Computed values

When Al1 Ga1 O5 Pt1 [P2/c] is calculated with r²SCAN, the crystallographic density Dx is 7.73 g/cc, the decomposition energy ΔEd (compound minus competing phases) is 27 meV per atom and the atomization energy per atom is 5.18 eV atom⁻¹.

When Ga2 Ir1 O5 [C2/c] is calculated with r2SCAN+rVV10, the crystallographic density Dx is 8.64 g/cc, the decomposition energy ΔEd (compound minus competing phases) is 69 meV per atom, the atomization energy per atom is 5.13 eV atom⁻¹ and the N(EF) is 0.17 per eV per atom.

When Si1 Ti1 V2 [P4₂/mmc] is calculated with PBEsol, the crystallographic density Dx is 5.54 g/cc, the decomposition energy ΔEd (compound minus competing phases) is 85 meV per atom and the N(EF) is 1.52 per eV per atom.

We ran r2SCAN+U+rVV10 on FePdSbO5 [Cc] and found that its crystallographic density Dx is 6.41 g/cc and its decomposition energy ΔEd (compound minus competing phases) is 157 meV per atom.

We ran r²SCAN on As3 Ba1 Sr5 [R3̄] and found that its crystallographic density Dx is 4.28 g/cc, its decomposition energy ΔEd (compound minus competing phases) is 23 meV per atom, its atomization energy per atom is 3.29 eV atom⁻¹ and its N(EF) is 0.15 per eV per atom.

When Rh1 Sc2 [I4/mmm] is calculated with r²SCAN, the crystallographic density Dx is 5.51 g/cc, the atomization energy per atom is 5.17 eV atom⁻¹ and the N(EF) is 0.723 per eV per atom.

We ran r²SCAN on Cu1 Si3 [Cmcm] and found that its crystallographic density Dx is 3.53 g/cc, its decomposition energy ΔEd (compound minus competing phases) is 43 meV per atom, its atomization energy per atom is 4.46 eV atom⁻¹ and its N(EF) is 0.11 per eV per atom.

We ran r²SCAN on Al3 Cr1 Ru1 [P4mm] and found that its crystallographic density Dx is 5.53 g/cc, its decomposition energy ΔEd (compound minus competing phases) is 55 meV per atom, its atomization energy per atom is 4.61 eV atom⁻¹ and its N(EF) is 0.23 per eV per atom.

When Au1 Cu4 O4 P1 [P1̄] is calculated with r2SCAN+rVV10, the crystallographic density Dx is 7.78 g/cc, the decomposition energy ΔEd (compound minus competing phases) is 48 meV per atom and the atomization energy per atom is 4.60 eV atom⁻¹.

When C2 Cr2 Nb1 [R3̄m] is calculated with r²SCAN, the crystallographic density Dx is 6.51 g/cc, the decomposition energy ΔEd (compound minus competing phases) is 36 meV per atom, the atomization energy per atom is 5.95 eV atom⁻¹ and the N(EF) is 0.42 per eV per atom.

We ran r2SCAN+rVV10 on ZnInTe [Pm] and found that its crystallographic density Dx is 6.13 g/cc, its decomposition energy ΔEd (compound minus competing phases) is 19 meV per atom, its atomization energy per atom is 2.62 eV atom⁻¹ and its N(EF) is 0.14 per eV per atom.

We ran r²SCAN on Ag2 O5 Pt1 Zr1 [P4/mcc] and found that its crystallographic density Dx is 7.90 g/cc, its decomposition energy ΔEd (compound minus competing phases) is 206 meV per atom, its atomization energy per atom is 4.78 eV atom⁻¹ and its N(EF) is 0.36 per eV per atom.

We ran r²SCAN on Co1 N4 Ta1 Zn3 [Pnma] and found that its crystallographic density Dx is 6.87 g/cc, its decomposition energy ΔEd (compound minus competing phases) is 139 meV per atom and its atomization energy per atom is 4.36 eV atom⁻¹.

Experimentally, MoO2F2 (phase not stated) has a density of 3.494 g/cm³ (298 K). When molybdenum difluoride dioxide [Pmn2₁] (no spin) is calculated with r2SCAN+rVV10, the crystallographic density Dx is 3.03 g/cc and the atomization energy per atom is 5.08 eV atom⁻¹.

We ran r2SCAN+rVV10 on I6 N4 O5 Y4 Zr4 [P4̄m2] and found that its crystallographic density Dx is 5.19 g/cc, its decomposition energy ΔEd (compound minus competing phases) is 35 meV per atom and its atomization energy per atom is 6.15 eV atom⁻¹.

We ran r2SCAN+U+rVV10 on Bi2CuCoO6 [P21/c] and found that its crystallographic density Dx is 8.52 g/cc and its decomposition energy ΔEd (compound minus competing phases) is 36 meV per atom.

When Cu1 Ni1 S4 Y1 [P2/m] is calculated with r2SCAN+rVV10, the crystallographic density Dx is 4.32 g/cc, the decomposition energy ΔEd (compound minus competing phases) is 65 meV per atom, the atomization energy per atom is 4.74 eV atom⁻¹ and the N(EF) is 0.08 per eV per atom.

When Hf1 O6 Rb2 Te1 [Fm3̄m] is calculated with r2SCAN+rVV10, the crystallographic density Dx is 7.21 g/cc, the decomposition energy ΔEd (compound minus competing phases) is -14 meV per atom and the atomization energy per atom is 5.07 eV atom⁻¹.

We ran r²SCAN on Ca2CuSe3 [Pnma] and found that its crystallographic density Dx is 4.42 g/cc, its decomposition energy ΔEd (compound minus competing phases) is 126 meV per atom, its atomization energy per atom is 4.10 eV atom⁻¹ and its N(EF) is 0.57 per eV per atom.

When Sb1 Sn1 Te1 [P3̄m1] is calculated with r²SCAN, the crystallographic density Dx is 6.03 g/cc, the decomposition energy ΔEd (compound minus competing phases) is 3 meV per atom, the atomization energy per atom is 2.87 eV atom⁻¹ and the N(EF) is 0.02 per eV per atom.

We ran r2SCAN+U+rVV10 on I6 In1 Ni1 Tl1 [P1̄] and found that its crystallographic density Dx is 5.13 g/cc and its decomposition energy ΔEd (compound minus competing phases) is 31 meV per atom.

When Ba9 Na2 Ni4 O18 [P321] is calculated with r²SCAN, the crystallographic density Dx is 6.08 g/cc, the decomposition energy ΔEd (compound minus competing phases) is 41 meV per atom and the atomization energy per atom is 4.84 eV atom⁻¹.

When Al1 C2 Cr3 Mg2 O12 [R3] is calculated with r²SCAN, the crystallographic density Dx is 3.87 g/cc and the atomization energy per atom is 5.65 eV atom⁻¹.

We ran r²SCAN on ZnAl2SnAs4 [I-42m] and found that its crystallographic density Dx is 4.65 g/cc, its decomposition energy ΔEd (compound minus competing phases) is 6 meV per atom and its atomization energy per atom is 3.36 eV atom⁻¹.